Calculated properties

Compound & System & Functional & Remark & Result \\
\hline
wurtzite aluminum nitride & substitutional O on the N site, q = +1 & r²SCAN & such values missed their lab check, which had only other elements & initial-state Al 2p BE shift vs. the perfect crystal (avg. of 4 atoms, 2.0 Å from defect center) 1.11 eV \\
alpha-alumina & interstitial Al, q = +3 & r²SCAN & such values missed their lab check, which had only other elements & Al 2p XPS binding energy shift from the pristine host (initial-state approximation, one atom 0.0 Å away from the defect center) 1.59 eV; initial-state Al 2p BE shift vs. the perfect crystal (avg. of 2 atoms, 2.3 Å from defect center) 1.35 eV; initial-state Al 2p BE shift vs. the perfect crystal (avg. of 6 atoms, 2.8 Å from defect center) 1.32 eV \\